Simulation summary

revPBE predicts that trigonal BeZnSe2 (P3m1, No. 156) (shear strain of +4.5% between the [0001] and [11-20] directions) (remark: doubtful: the cell isn't fully relaxed) has an elastic strain energy of 3.949 meV atom⁻¹ and a shearing stress of 1.207 GPa. r2SCAN gives chalcopyrite CuGaS2 ((100)-plane biaxial strain: +2.4%, cell clamped out of plane) an elastic strain energy of 11.26 meV atom⁻¹ and an avg. in-plane stress (+ = tension) of 4.046 GPa. PBEsol gives orthorhombic HfZrO4 (Cmmm, No. 65) (+1.6% uniaxial strain parallel to [001]) an elastic strain energy of 3.519 meV atom⁻¹ and a uniaxial stress σ (positive in tension) of 5.756 GPa. PBE+D3 predicts that hexagonal SnO2 (P6_3mc, No. 186) (+4.5% biaxial strain parallel to (0001)) has an elastic strain energy of 43.06 meV atom⁻¹ and an avg. in-plane stress (+ = tension) of 10.83 GPa.